## GaAl₄As₅ in I4̄m2
TASK results
calculated min. direct gap: 2.439 eV

## SiGe in Amm2
B1WC results
calculated min. direct gap: 1.335 eV